- GeF2 (P212121): r2SCAN+rVV10 elastic stiffness C11 23.2 GPa, elastic stiffness C12 20.2 GPa, elastic stiffness C13 7.9 GPa, elastic stiffness C22 45.9 GPa, elastic stiffness C23 10.8 GPa, elastic stiffness C33 40.4 GPa
- Ti3W2O12 (Pbcn): DFT (r2SCAN) elastic stiffness C44 39.8 GPa, elastic stiffness C55 25.3 GPa, elastic stiffness C66 27.1 GPa